Simulation summary

ZrO2 with the monoclinic P21/c structure, Ba acceptors on 3.12% of the cation sublattice, O-site vacancies (1.56%) providing charge compensation, coherent with the (111) plane of the polar phase at +3% biaxial strain, in its own most stable orientation, one SQS supercell (Zr31BaO63)
functional: r2SCAN+rVV10
effective coordination number of barium: 6.2
mean bond length of barium atoms: 2.586 angstrom
effective coordination number of zirconium: 6.6
mean bond length of zirconium atoms: 2.142 angstrom
effective coordination number of oxygen: 3.3
mean bond length of oxygen atoms: 2.142 angstrom

a (001) superlattice of perovskite SrTiO3 and BaTiO3, 3 and 1 cation planes in turn, stress-free, space group Cm
functional: r2SCAN+rVV10
remark: not checked against measurements; its symmetry isn't settled
Ba effective coordination number: 11.9
largest barium shift from the ideal position: 0.06 angstrom
avg. bond distance for Ti: 1.951 angstrom
shortest Ti–ligand distance: 1.873 angstrom
Ti effective coordination number: 5.8
largest titanium shift from the ideal position: 0.15 angstrom

polar orthorhombic (Pca21) HfO2 with Ba on 3.12% of the cation sites and compensating vacancies on 1.56% of the O sites, clamped to the polar phase's (111) plane at +2% biaxial strain, in its own lowest orientation, one quasi-random Hf31BaO63 cell
functional: r2SCAN+rVV10
effective coordination number of barium: 7.0
mean bond length of barium atoms: 2.605 angstrom
effective coordination number of hafnium: 6.5
mean bond length of hafnium atoms: 2.137 angstrom
effective coordination number of oxygen: 3.3
mean bond length of oxygen atoms: 2.137 angstrom

Ba-substituted Ruddlesden-Popper Sr2TiO4 (2 Ba on Sr sites per 4 f.u.), lowest arrangement found, stress-free, space group Pmma
functional: r2SCAN+rVV10
remark: not checked against measurements
Ba effective coordination number: 8.9
largest barium shift from the ideal position: 0.06 angstrom
avg. bond distance for Ti: 1.962 angstrom
shortest Ti–ligand distance: 1.950 angstrom
Ti effective coordination number: 6
largest titanium shift from the ideal position: 0.08 angstrom

polar Pca2₁ ZrO2 with cation-site fractions of 6.25% Ba and 6.25% W, fully relaxed, single Zr28Ba2W2O64 SQS
functional: r2SCAN+rVV10
effective coordination number of barium: 7.1
mean bond length of barium atoms: 2.520 angstrom
effective coordination number of zirconium: 6.4
mean bond length of zirconium atoms: 2.140 angstrom
effective coordination number of tungsten: 5.5
mean bond length of tungsten atoms: 1.926 angstrom

perovskite cell of 8 BaZrO3 units with 2 of its barium atoms replaced by calcium, one quasi-random cell, stress-free, space group Pmm2
functional: r2SCAN+rVV10
remark: not checked against measurements
Ba effective coordination number: 10.1
largest barium shift from the ideal position: 0.12 angstrom
avg. bond distance for Zr: 2.101 angstrom
shortest Zr–ligand distance: 2.062 angstrom
Zr effective coordination number: 6
largest zirconium shift from the ideal position: 0.07 angstrom

t-phase Hf0.5Zr0.5O2 (P42/nmc) with 3.12% Ba (cation-site basis) and 1.56% compensating O vacancies (O-site basis), coherent with the (111) plane of the polar phase at 0% biaxial strain, in its own most stable orientation, one SQS supercell (Zr16Hf15BaO63)
functional: r2SCAN+rVV10
remark: the tetragonal cell is distorted, and is tetragonal only on average
effective coordination number of barium: 8.4
mean bond length of barium atoms: 2.625 angstrom
effective coordination number of hafnium: 6.6
mean bond length of hafnium atoms: 2.131 angstrom
effective coordination number of zirconium: 6.9
mean bond length of zirconium atoms: 2.162 angstrom

16-formula-unit anatase TiO2 cell containing 1 Ba_Ti and 1 oxygen vacancy (V_O), most stable of the configurations tested, unstressed, P1 space group
functional: r2SCAN+rVV10
remark: not checked against measurements; the anatase cell is partly reconstructed
Ba effective coordination number: 6.6
largest barium shift from the ideal position: 1.31 angstrom
largest oxygen shift from the ideal position: 0.60 angstrom

t-phase ZrO2 (P42/nmc) with 3.12% Ba (cation-site basis) and 1.56% compensating O vacancies (O-site basis), fully relaxed, single Zr31BaO63 SQS
functional: r2SCAN+rVV10
effective coordination number of barium: 7.4
mean bond length of barium atoms: 2.577 angstrom
effective coordination number of zirconium: 6.5
mean bond length of zirconium atoms: 2.149 angstrom
effective coordination number of oxygen: 3.3
mean bond length of oxygen atoms: 2.151 angstrom

barium-doped Hf0.5Zr0.5O2 in the polar Pca2_1 phase, Ba on 6.25% of cation sites with compensating V_O on 3.12% of O sites, (001) film, equibiaxial strain -2%, one SQS realization, cell contents Hf15Zr15Ba2O62
functional: r2SCAN+rVV10
effective coordination number of barium: 6.7
mean bond length of barium atoms: 2.591 angstrom
effective coordination number of hafnium: 6.6
mean bond length of hafnium atoms: 2.112 angstrom
effective coordination number of zirconium: 6.5
mean bond length of zirconium atoms: 2.125 angstrom

monoclinic ZrO2 (P21/c) alloyed with Ba and Mo at 6.25% and 6.25% of the metal sites, respectively, fully relaxed, single Zr28Ba2Mo2O64 SQS
functional: r2SCAN+rVV10
remark: the monoclinic phase is strongly distorted
effective coordination number of barium: 6.7
mean bond length of barium atoms: 2.512 angstrom
effective coordination number of zirconium: 6.2
mean bond length of zirconium atoms: 2.129 angstrom
effective coordination number of molybdenum: 5.0
mean bond length of molybdenum atoms: 1.881 angstrom

perovskite SrTiO3/BaZrO3 (110) superlattice, 3 and 1 cation planes in turn, stress-free, space group Pmc21
functional: r2SCAN+rVV10
remark: not checked against measurements
Ba effective coordination number: 11.5
largest barium shift from the ideal position: 0.07 angstrom
avg. bond distance for Ti: 1.942 angstrom
shortest Ti–ligand distance: 1.823 angstrom
Ti effective coordination number: 5.5
largest titanium shift from the ideal position: 0.21 angstrom

monoclinic (P21/c) Hf0.5Zr0.5O2 with Ba on 6.25% of the cation sites and compensating vacancies on 3.12% of the O sites, stress-free, one quasi-random Hf15Zr15Ba2O62 cell
functional: r2SCAN+rVV10
effective coordination number of barium: 5.8
mean bond length of barium atoms: 2.569 angstrom
effective coordination number of hafnium: 6.6
mean bond length of hafnium atoms: 2.124 angstrom
effective coordination number of zirconium: 6.5
mean bond length of zirconium atoms: 2.136 angstrom

barium-doped HfO2 in the polar Pca2_1 phase, Ba on 9.38% of cation sites with compensating V_O on 4.69% of O sites, fully relaxed, single Hf29Ba3O61 SQS
functional: r2SCAN+rVV10
remark: a more distorted form of the stress-free polar phase is lower
effective coordination number of barium: 6.1
mean bond length of barium atoms: 2.547 angstrom
effective coordination number of hafnium: 6.4
mean bond length of hafnium atoms: 2.125 angstrom
effective coordination number of oxygen: 3.2
mean bond length of oxygen atoms: 2.130 angstrom